CH₃CH(CH₃)OH* dissociation into CH₃C(CH₃)OH* + H* on the Rh(111) surface at an acac coverage of 1.9 nm⁻², 1.57 nm² cell, acac: acetylacetonate / rev-vdW-DF2 (remark: the barrier may be too high, as the path starts above the reactants' lowest state) / C-H bond length in the transition state (breaking bond) 1.56 Å / imaginary frequency of the transition state (magnitude, rigid slab) 880 1/cm / Q_ads^TS (Bader, net) 0.12 e / zero-point energy contribution to the forward activation barrier -0.18 eV